Simulation summary

Rh3CoP4S4 in R3 by GGA-PBEsol -> average electron effective mass 0.60 m0
SrPb2Te2Se in Immm by GLLB-SC -> average electron effective mass 0.23 m0
BiTlInCs in R3m, lattice fixed to that of CsLiTlBi by DFT-LDA (remark: doubtful: the gap is so narrow that the bands may be inverted) -> average electron effective mass 0.12 m0
C12H10Cl2HgN2O4 in P-1, under 0.5 GPa by HSE12 -> average electron effective mass 4.13 m0
Cd4GeSiO8 in P2/m by DFT-LDA -> average electron effective mass 0.17 m0
CrRbTe2O8 in P-3 by vdW-DF2 (remark: doubtful: it relaxed to a cell whose proportions differ from the given one's by over 8%) -> average electron effective mass 0.59 m0
VPO5 in P42/mbc, +1% uniaxial strain along [001] by r2SCAN meta-GGA -> average electron effective mass 2.97 m0
Hg2Mg3Se5 in I-4m2, (001) in-plane biaxial strain of -0.75% by r2SCAN meta-GGA -> average electron effective mass 0.15 m0
C6H14N2 in P21/c, +0.75% biaxial strain in the (001) plane by rVV10 -> average electron effective mass 1.24 m0
anorpiment (As2S3) by rev-vdW-DF2 -> average electron effective mass 0.61 m0
NbAlPb2O6 in Fm-3m, -1.2% [110] uniaxial strain by HSE06 hybrid DFT -> average electron effective mass 0.57 m0
Rb2TeCl4Br2 in I4/mmm, -1.6% [110] uniaxial strain by GLLB-SC -> average electron effective mass 0.68 m0
GaLi3N2 in Ia-3, (110) in-plane biaxial strain of -3% by r2SCAN meta-GGA -> average electron effective mass 0.38 m0
Zn4HgTe5 in R3m, uniaxial [0001] strain of +2%, laterally clamped by WC -> average electron effective mass 0.05 m0
C4Si in R3m, -2.4% [0001] uniaxial strain by GGA-PBEsol -> average electron effective mass 0.42 m0
Mg2Cd5Te7 in R3m, -2.4% [0001] uniaxial strain by GGA-PBEsol -> average electron effective mass 0.08 m0
Na2PtC6N6 in P-31m by mTASK (remark: doubtful) -> average electron effective mass 4.82 m0
CdMgLi2Sb2 in P-4m2 by r2SCAN meta-GGA -> average electron effective mass 0.17 m0
InKBr3 in R3 by HSE06 hybrid DFT -> average electron effective mass 0.51 m0
As2S2Se in R-3m by SCAN -> average electron effective mass 0.19 m0
Sr2As2O2Se3 in C2/m by GGA-PBEsol (remark: doubtful) -> average electron effective mass 0.29 m0
monoclinic benzene (C6H6), biaxially strained by +3% in the (001) plane, cell otherwise fixed by HSE06+D3 (remark: doubtful) -> average electron effective mass 1.51 m0
Ge2N2O in Cmc21, +1% [010] uniaxial strain by mBJ -> average electron effective mass 0.38 m0
PbCaLi2Cl6 in R3, +3% [0001] uniaxial strain by r2SCAN meta-GGA -> average electron effective mass 1.16 m0
C8H6N2O2S4 in P-1, at 3 GPa by HSEsol -> average electron effective mass 0.68 m0
Al3P2As in P3m1 by DFT-LDA -> average electron effective mass 0.31 m0
PbRaCl6 in R-3, lattice fixed to that of RaSnCl6 by MS1 (remark: doubtful) -> average electron effective mass 0.74 m0
C3H5N9 in P-1 by GAM -> average electron effective mass 2.47 m0
wurtzite MgTe in P63mc, -3% uniaxial strain along [11-20] by MS0 -> average electron effective mass 0.20 m0
YVO4 in I41/amd by SCAN+rVV10 -> average electron effective mass 1.15 m0
montroydite (HgO) in Pnma, -0.8% uniaxial strain along [010] by optB88-vdW -> average electron effective mass 1.22 m0
C4H4TlI3N2 in P-1 by HSE06+D3(BJ) (remark: doubtful) -> average electron effective mass 1.88 m0